Simulation summary

At the PBE+D3(BJ) level, InGa2AlSe4 (P3m1) ((0001) in-plane biaxial strain of -1%) shows a hole mass (harmonic mean over directions) of 0.329 m_e, an energy relative to the unstrained cell of 1.777 meV/atom and a mean in-plane stress, positive in tension of -1.052 GPa.
According to PBEsol, GaAl2N3 (C222) ((100) in-plane biaxial strain of +3%) has a hole mass (harmonic mean over directions) of 0.549 m_e, an energy relative to the unstrained cell of 14.63 meV/atom and a mean in-plane stress, positive in tension of 7.055 GPa.
At the PBE level, Al3V3N8 (R-3m) shows a hole mass (harmonic mean over directions) of 0.582 m_e.
At the PBEsol level, SnGeSi4O12 (C2) (-2.4% biaxial strain in the (001) plane, other dimensions held) (remark: doubtful) shows a hole mass (harmonic mean over directions) of 4.015 m_e.
At the GFN1-xTB (tight binding) level, ordered Ge0.5Si2.5N4 (I-4) (remark: doubtful) shows a hole mass (harmonic mean over directions) of 2.352 m_e.
According to r2SCAN, ZnInGaTe4 (C2) (+3% (001) biaxial strain, out-of-plane dimension fixed) has a hole mass (harmonic mean over directions) of 0.261 m_e and a mean in-plane stress, positive in tension of 2.026 GPa.
At the PBE level, SrMgHfPbO6 (Pmm2) shows a hole mass (harmonic mean over directions) of 2.002 m_e.
At the rev-vdW-DF2 level, ordered Sn0.5Ge0.5O (Aem2) shows a hole mass (harmonic mean over directions) of 1.087 m_e.
At the LAK level, TaSbO5 (I4mm) (external pressure of 20 GPa) (remark: doubtful) shows a hole mass (harmonic mean over directions) of 1.473 m_e.
According to PBEsol, HfZr2TiO8 (Pm) (uniaxial strain ∥ [100]: +3.6%, transverse dimensions constant) has a hole mass (harmonic mean over directions) of 2.879 m_e, an energy relative to the unstrained cell of 12.70 meV/atom and a uniaxial stress, positive in tension of 5.957 GPa.
At the PBEsol level, ZrSiC2 (P3m1) (-1.6% biaxial strain in the (0001) plane) shows a hole mass (harmonic mean over directions) of 0.958 m_e, an energy relative to the unstrained cell of 7.245 meV/atom and a mean in-plane stress, positive in tension of -5.696 GPa.
At the PBEsol+SOC level, GaAl3P2As2 (Pm) (+0.8% uniaxial strain along [001]) shows a hole mass (harmonic mean over directions) of 0.249 m_e.